DFT results

ordered Hg0.25Cd0.75S (No. 215), Li_Hg, in the growth that favours it most | r2SCAN+rVV10 with HSE06 band edges | formation energy in the +1 charge state with the Fermi level at the valence band maximum 1.08 eV | formation energy in the 0 charge state with the Fermi level at the valence band maximum 1.15 eV | formation energy in the -1 charge state with the Fermi level at the valence band maximum 1.23 eV
Mo2As3 (C2/m) | r2SCAN | distance between nearest arsenic atoms 2.47 Å | nearest-neighbour Mo–As distance 2.51 Å